Calculated properties

HfO2 (Pca21), Ta on Hf's site next to Y on Hf's site by hybrid DFT (HSE06) (remark: some electrons of Ta_Hf–Y_Hf(-3) may be the host's own) => (3-/1-) defect level above the top of the valence band 5.36 eV, (3-/1-) defect level below the bottom of the conduction band 0.73 eV